Computed values

LAK + Landauer transport run on N-doped Σ17(530)[001] symmetric tilt grain boundary in bcc W, interstitial, 3.42 solute atoms/nm² (remark: the same calculation in r2SCAN missed its lab check on pure metals' clean boundaries; the solute changed the boundary's structure; the functionals differ widely on the added resistance; may not be converged) finished: solute-induced increase in specific grain boundary resistance = -0.1 fΩ m², RA product = 1.67 fΩ m², average reflection probability R = 55.1 %, G/A (Landauer) = 0.3294 ×10¹⁵ S/m²